Computed values

r²SCAN molecular dynamics run on pristine Al(111) after an uptake of 4.8 H atoms nm⁻², recoil ejection of AlH from the surface, kick along the outward normal to the group AlH as a whole, which has 3 Al-Al and 2 Al-H bonds to the surface and whose Al lies 1.49 Å below the highest atom, 0.83 nm² cell at 0 K, one trajectory after a recoil of 1.689 eV, the departing fragment being the kicked atoms with any ligands that hung on them, less any that have broken away finished: force pulling the departing fragment back at t = 16.19 fs = 1.56 eV/Å, force pulling the departing fragment back at t = 40.39 fs = 0.56 eV/Å, force pulling the departing fragment back at t = 79.67 fs = 0.31 eV/Å, force pulling the departing fragment back at t = 148.91 fs = -0.40 eV/Å
r²SCAN molecular dynamics run on α-quartz SiO2(0001) with a geminal silanol density of 9.7 nm⁻², recoil ejection of Si(OH)2 from the surface, simulated at 0 K in a 1.44 nm² cell, one trajectory: Si(OH)2 (2 Si-O bonds to the surface, Si 1.00 Å below the highest atom) kicked as a whole along the outward normal with 17.04 eV, the departing fragment being the kicked atoms plus any ligands held on them, less any that have broken away (remark: may be off, as the trajectory didn't conserve energy well) finished: force pulling the departing fragment back at t = 7.45 fs = 8.29 eV/Å, force pulling the departing fragment back at t = 16.48 fs = 9.38 eV/Å, force pulling the departing fragment back at t = 26.6 fs = 8.92 eV/Å, force pulling the departing fragment back at t = 42.45 fs = 4.21 eV/Å, force pulling the departing fragment back at t = 72.28 fs = 1.07 eV/Å, force pulling the departing fragment back at t = 119.58 fs = 2.04 eV/Å
r²SCAN molecular dynamics run on hydroxylated monoclinic HfO2(001), with 7.6 bridging OH per nm², then modified (OH replaced by F: 5.7 per nm²), recoil ejection of HfF from the surface, Hf at z_top − 1.16 Å (z_top = highest atom), HfF kicked as one unit along the outward normal with its shared ligands, bonded to the surface via 4 Hf-O, 1 Hf-F and 1 F-Hf, A = 1.06 nm², T = 0 K, 16.4 eV recoil, single trajectory, fragment = kicked atoms + ligands that went with them − any that came off (remark: may be off, as the trajectory didn't conserve energy well) finished: force pulling the departing fragment back at t = 161.8 fs = 1.29 eV/Å, force pulling the departing fragment back at t = 223.3 fs = 2.02 eV/Å